rVV10 predicts that ZrSnPtS6 (P3m1, #156) has a lowest zone-center optical phonon frequency (negative if imaginary) of 25.85 1/cm.
LDA predicts that Sn4ZrS5Se5 (P3m1) has a theoretical electronic band gap of 0.4 eV.
PBEsol predicts that NbPd (Pmma, #51) has a lowest zone-center optical phonon frequency (negative if imaginary) of 74.71 1/cm.
PBEsol predicts that thortveitite (Sc2Si2O7) (C2/m, #12) (+1% uniaxial strain along [001], other dimensions held) has an E_strain of 0.891 meV/atom and a stress along the uniaxial loading direction (positive for tension) of 2.483 GPa.